r2SCAN gives Ca4ZnO5 [I4] a density of 3.91 g/cm³, an energy above competing phases of 60 meV/atom and a cohesive energy of 5.24 eV/atom. the Boltzmann equation for a metal (r2SCAN, scaled by Ziman's formula, with PBEsol's spin-orbit correction) predicts that K3LiAu8 [R3m] has a phonon-limited resistivity at 77 K by Ziman's formula in r2SCAN, with any correction for spin-orbit coupling of 7.36 μΩ cm. r2SCAN predicts that orthorhombic SrCeO₃ has a calculated least direct gap of 2.58 eV. HSE06 gives double perovskite LiLa₂SbO₆ an electronic permittivity of 3.89, a lowest optical vibration at Γ of 71 cm⁻¹ and a highest vibration at Γ, with the longitudinal shift of 679 cm⁻¹. PBEsol+U, on the structure from r2SCAN+U gives V3O5 [P2/c] an electronic permittivity of 10.30. In the lab, it shows an electronic permittivity of 3.3 (semiconducting low-temperature phase, single crystal, 296 K, reflectance spectra). derived from AMSET without the carriers' screening of phonons (r2SCAN's bands fitted to HSE06's, with spin-orbit coupling), and from the phonons' Boltzmann equation (r2SCAN+rVV10) predicts that Sr₄SeS₃ [C2/m, #12] has a peak figure of merit with electrons at 900 K for the lattice scaled from 300 K of 0.293. r2SCAN gives BaSiP2 [C2/c] a lattice thermal conductivity in its best direction at 300 K by the Boltzmann equation in r2SCAN of 1.22 W/(m K). linear response in PBEsol gives Pt₇InGe₂ [I4/mmm, #139] an electron-phonon coupling λ of 0.34. r2SCAN+U gives Ni(BF4)F [C2/c] a bulk modulus of 38 GPa. r2SCAN+rVV10 gives NaZn₄As₃(10-17) surface [R-3m, #166] a surface energy of 0.60 J/m2. Boltzmann equation in r2SCAN+rVV10 gives MgHgS₂ [P-4m2, #115] a share of the lattice thermal conductivity that is tunnelling between modes at 300 K by the Boltzmann equation in r2SCAN of 4.58 %, a ratio of the lattice thermal conductivity in r2SCAN with dispersion forces at 300 K in the best direction to that in the worst of 2.32, a lattice thermal conductivity in r2SCAN with dispersion forces at 300 K in the worst direction of 1.22 W/(m K), a mean width of the phonons, as a share of their frequency, in r2SCAN with dispersion forces at 300 K of 4.3 % and a mean lattice thermal conductivity at 300 K by the Boltzmann equation in r2SCAN of 2.29 W/(m K). HSE06 predicts that SrLaMgSbO₆ [Pc, #7] (remark: with a line 94% as strong at 330 cm⁻¹) has a frequency of the strongest infrared line in HSE06 of 373 cm⁻¹.